Computed values

* Y3AgZn2 (P4/mmm): vdW-DF2 V/N 25 A^3/atom
* CaCr₄MnSe₈ (F4̄3m, cubic), -1% uniaxial strain along [111]: PET-OMat-S (machine-learned potential) V/N 23 A^3/atom